Calculated properties

Calculations on Fe1 O6 Sr2 W1 [P-1, No. 2] with HSE06 hybrid DFT yield a theoretical E_g (direct) of 2.13 eV and a theoretical band gap in the presence of spin-orbit coupling of 2.03 eV.